DFT results

## FeIn$_{7}$Pt$_{4}$ (Immm), close dopant pair
r²SCAN results
shortest distance between the two Fe atoms: 3.188 Å

## Sn$_{3}$Ru$_{8}$FeSc$_{6}$ (Cm), middle pair
r²SCAN results
shortest distance between the two Fe atoms: 4.507 Å